We ran DFT (PBEsol) on ZnIn3AsS4 [P1] (remark: without LO-TO splitting) and found that its highest optical phonon frequency at Γ is 315 cm⁻¹.